DFT results

We ran r2SCAN+rVV10 on IrSCl3 (P2_1) and found that its calculated E_g (freestanding monolayer) is 2.28 eV.